DFT results

r2SCAN meta-GGA run on ZrMn2C2 (P-3m1) finished: ωp = 4.02 eV, square root of the mean-square Fermi velocity = 4.25 ×10⁵ m/s, bulk resistivity × electron mean free path = 13.3 ×10⁻¹⁶ Ω m², minimum plasma energy ħω_p = 2.43 eV, ωp,max = 4.61 eV, figure of merit ρλ along the optimal transport axis = 10.2 ×10⁻¹⁶ Ω m²
r2SCAN meta-GGA run on Ba3Sr2 (R-3m) finished: ωp = 1.28 eV, square root of the mean-square Fermi velocity = 1.94 ×10⁵ m/s, bulk resistivity × electron mean free path = 66.7 ×10⁻¹⁶ Ω m², minimum plasma energy ħω_p = 0.39 eV, ωp,max = 1.54 eV, figure of merit ρλ along the optimal transport axis = 46.6 ×10⁻¹⁶ Ω m²
r2SCAN meta-GGA run on Sr4Pd3P (Pmm2) finished: ωp = 2.06 eV, square root of the mean-square Fermi velocity = 3.03 ×10⁵ m/s, bulk resistivity × electron mean free path = 46.9 ×10⁻¹⁶ Ω m², minimum plasma energy ħω_p = 1.31 eV, ωp,max = 2.49 eV, figure of merit ρλ along the optimal transport axis = 33.2 ×10⁻¹⁶ Ω m²
r2SCAN meta-GGA run on Mg3Rh2PtZn3 (P-62m) finished: ωp = 4.94 eV, square root of the mean-square Fermi velocity = 6.80 ×10⁵ m/s, bulk resistivity × electron mean free path = 14.2 ×10⁻¹⁶ Ω m², minimum plasma energy ħω_p = 4.76 eV, ωp,max = 5.27 eV, figure of merit ρλ along the optimal transport axis = 11.3 ×10⁻¹⁶ Ω m²
r2SCAN meta-GGA run on A15 V3Ga (Pm-3n) finished: ωp = 2.31 eV, square root of the mean-square Fermi velocity = 1.86 ×10⁵ m/s, bulk resistivity × electron mean free path = 18.8 ×10⁻¹⁶ Ω m²
r2SCAN meta-GGA run on pašavaite (Pd3Pb2Te2) finished: ωp = 3.07 eV, square root of the mean-square Fermi velocity = 6.23 ×10⁵ m/s, bulk resistivity × electron mean free path = 34.4 ×10⁻¹⁶ Ω m², minimum plasma energy ħω_p = 2.57 eV, ωp,max = 3.37 eV, figure of merit ρλ along the optimal transport axis = 28.4 ×10⁻¹⁶ Ω m²
r2SCAN meta-GGA run on Fe3Sn (Pm-3m) finished: ωp = 5.85 eV, square root of the mean-square Fermi velocity = 6.79 ×10⁵ m/s, bulk resistivity × electron mean free path = 11.5 ×10⁻¹⁶ Ω m², charge-current spin polarization Pj = 79 %
r2SCAN meta-GGA run on Sr2Ca3Mg4 (P-3m1) finished: ωp = 4.01 eV, square root of the mean-square Fermi velocity = 4.96 ×10⁵ m/s, bulk resistivity × electron mean free path = 16.1 ×10⁻¹⁶ Ω m², minimum plasma energy ħω_p = 3.90 eV, ωp,max = 4.23 eV, figure of merit ρλ along the optimal transport axis = 14.9 ×10⁻¹⁶ Ω m²
r2SCAN meta-GGA run on Zr5Bi3N (P63/mcm) finished: ωp = 2.48 eV, square root of the mean-square Fermi velocity = 2.61 ×10⁵ m/s, bulk resistivity × electron mean free path = 23.1 ×10⁻¹⁶ Ω m², minimum plasma energy ħω_p = 1.77 eV, ωp,max = 3.49 eV, figure of merit ρλ along the optimal transport axis = 12.9 ×10⁻¹⁶ Ω m²
r2SCAN meta-GGA run on SrAg2Al10 (Fmmm) finished: ωp = 6.14 eV, square root of the mean-square Fermi velocity = 8.80 ×10⁵ m/s, bulk resistivity × electron mean free path = 12.3 ×10⁻¹⁶ Ω m², minimum plasma energy ħω_p = 4.93 eV, ωp,max = 7.29 eV, figure of merit ρλ along the optimal transport axis = 9.16 ×10⁻¹⁶ Ω m²
r2SCAN meta-GGA run on Re2Al (I4/mmm) finished: ωp = 4.86 eV, square root of the mean-square Fermi velocity = 5.27 ×10⁵ m/s, bulk resistivity × electron mean free path = 12.0 ×10⁻¹⁶ Ω m², minimum plasma energy ħω_p = 4.37 eV, ωp,max = 5.09 eV, figure of merit ρλ along the optimal transport axis = 11.3 ×10⁻¹⁶ Ω m²
r2SCAN meta-GGA run on CaRhSi4 (C2/m) finished: ωp = 3.73 eV, square root of the mean-square Fermi velocity = 5.63 ×10⁵ m/s, bulk resistivity × electron mean free path = 21.0 ×10⁻¹⁶ Ω m², minimum plasma energy ħω_p = 2.86 eV, ωp,max = 4.17 eV, figure of merit ρλ along the optimal transport axis = 16.7 ×10⁻¹⁶ Ω m²
r2SCAN meta-GGA run on TiVW2 (F-43m) finished: ωp = 4.51 eV, square root of the mean-square Fermi velocity = 4.02 ×10⁵ m/s, bulk resistivity × electron mean free path = 10.4 ×10⁻¹⁶ Ω m²
r2SCAN meta-GGA run on Y2PdAu (P21/m) finished: ωp = 3.83 eV, square root of the mean-square Fermi velocity = 4.86 ×10⁵ m/s, bulk resistivity × electron mean free path = 17.5 ×10⁻¹⁶ Ω m², minimum plasma energy ħω_p = 3.12 eV, ωp,max = 4.31 eV, figure of merit ρλ along the optimal transport axis = 14.3 ×10⁻¹⁶ Ω m²
r2SCAN meta-GGA run on Y4Nb2Zn3C3 (C2/c) finished: ωp = 1.41 eV, square root of the mean-square Fermi velocity = 1.74 ×10⁵ m/s, bulk resistivity × electron mean free path = 47.0 ×10⁻¹⁶ Ω m², minimum plasma energy ħω_p = 1.37 eV, ωp,max = 1.46 eV, figure of merit ρλ along the optimal transport axis = 43.1 ×10⁻¹⁶ Ω m²
r2SCAN meta-GGA run on TaPd5P (P4/mmm) finished: ωp = 2.79 eV, square root of the mean-square Fermi velocity = 2.78 ×10⁵ m/s, bulk resistivity × electron mean free path = 19.3 ×10⁻¹⁶ Ω m², minimum plasma energy ħω_p = 2.68 eV, ωp,max = 2.84 eV, figure of merit ρλ along the optimal transport axis = 18.1 ×10⁻¹⁶ Ω m²
r2SCAN meta-GGA run on VRh6Zn (P4/mmm) finished: ωp = 4.91 eV, square root of the mean-square Fermi velocity = 3.21 ×10⁵ m/s, bulk resistivity × electron mean free path = 7.99 ×10⁻¹⁶ Ω m², minimum plasma energy ħω_p = 4.43 eV, ωp,max = 5.13 eV, figure of merit ρλ along the optimal transport axis = 7.59 ×10⁻¹⁶ Ω m²
r2SCAN meta-GGA run on Y6Ru5Ga (Immm) finished: ωp = 3.82 eV, square root of the mean-square Fermi velocity = 5.74 ×10⁵ m/s, bulk resistivity × electron mean free path = 20.2 ×10⁻¹⁶ Ω m², minimum plasma energy ħω_p = 3.47 eV, ωp,max = 4.21 eV, figure of merit ρλ along the optimal transport axis = 17.0 ×10⁻¹⁶ Ω m²
r2SCAN meta-GGA run on Ba2YPd4Sn3 (P-4m2) finished: ωp = 3.14 eV, square root of the mean-square Fermi velocity = 4.33 ×10⁵ m/s, bulk resistivity × electron mean free path = 22.7 ×10⁻¹⁶ Ω m², minimum plasma energy ħω_p = 1.66 eV, ωp,max = 3.67 eV, figure of merit ρλ along the optimal transport axis = 16.7 ×10⁻¹⁶ Ω m²
r2SCAN meta-GGA run on BaPtIn (P213) finished: ωp = 3.02 eV, square root of the mean-square Fermi velocity = 4.79 ×10⁵ m/s, bulk resistivity × electron mean free path = 28.0 ×10⁻¹⁶ Ω m²
r2SCAN meta-GGA run on U3Pt3Sn4 (I-43d) finished: ωp = 1.53 eV, square root of the mean-square Fermi velocity = 1.49 ×10⁵ m/s, bulk resistivity × electron mean free path = 34.0 ×10⁻¹⁶ Ω m²
r2SCAN meta-GGA run on Mn3GeC (I4/mcm) finished: ωp = 1.95 eV, square root of the mean-square Fermi velocity = 2.50 ×10⁵ m/s, bulk resistivity × electron mean free path = 39.3 ×10⁻¹⁶ Ω m², minimum plasma energy ħω_p = 1.74 eV, ωp,max = 2.04 eV, figure of merit ρλ along the optimal transport axis = 38.7 ×10⁻¹⁶ Ω m²
r2SCAN meta-GGA run on Y2Ni4AgGe3 (P-4m2) finished: ωp = 4.27 eV, square root of the mean-square Fermi velocity = 4.25 ×10⁵ m/s, bulk resistivity × electron mean free path = 12.1 ×10⁻¹⁶ Ω m², minimum plasma energy ħω_p = 3.76 eV, ωp,max = 4.50 eV, figure of merit ρλ along the optimal transport axis = 10.7 ×10⁻¹⁶ Ω m²
r2SCAN meta-GGA run on CaNiSi2 (R-3m) finished: ωp = 4.82 eV, square root of the mean-square Fermi velocity = 7.52 ×10⁵ m/s, bulk resistivity × electron mean free path = 16.4 ×10⁻¹⁶ Ω m², minimum plasma energy ħω_p = 3.75 eV, ωp,max = 5.27 eV, figure of merit ρλ along the optimal transport axis = 14.1 ×10⁻¹⁶ Ω m²